Sr₃Au₂Al₇ (R3̄m) was studied in PBEsol, where its K_0 equals 65 GPa.